Calculations on Pd2CuSn in P-6m2 with GGA-PBE yield an E_f of -0.08 eV per atom.
With GGA-PBE, we obtain for Sc2VCo2Si3 in Cmcm an E_f of -0.70 eV per atom.
Calculations on ordered Ba0.5Sr0.5RuO3 in P4/mmm with DFT-LDA yield a magnetization M of 0.31 μ_B/atom.
With GGA-PBE, we obtain for Fe7Co4Ni3 in P4/mmm (under uniaxial strain of +1% in the [001] direction) an a-axis length of 2.684 Å, a unit-cell edge length c of 22.38 Å, a theoretical density of 8.269 g cm⁻³, a mean nearest-neighbour (NN) spacing of 2.473 Å, a shortest Co nearest-neighbour distance of 2.435 Å and a first-shell Co bond distance (max.) of 3.106 Å.
With GGA-PBEsol, we obtain for Ge5Si in Imm2 ((001) biaxial strain, ε = -0.75%) (remark: without LO-TO splitting) a highest phonon wavenumber at q = 0 (without LO–TO splitting) of 391 1/cm.
With PET-OMAD-S (machine-learned potential), we obtain for InAl4GaN6 in P3m1 (+2% biaxial strain in the (10-10) plane) a strain energy per atom of 9.817 meV atom⁻¹ and a direction-averaged in-plane stress σ_ip (positive for tension) of 6.807 GPa.
With GGA-PBE, we obtain for Sn3Si2GeO12 in P2 (under an applied pressure of 5 GPa) an a-axis length of 5.821 Å, a length of lattice vector b of 4.977 Å, a unit-cell edge length c of 8.202 Å, a theoretical density of 4.758 g cm⁻³, a mean nearest-neighbour (NN) spacing of 1.747 Å and a shortest Ge nearest-neighbour distance of 1.762 Å.
Calculations on In3Al3PAs5 in P3m1 with GGA-PBEsol yield a calculated lowest direct bandgap of 0.592 eV.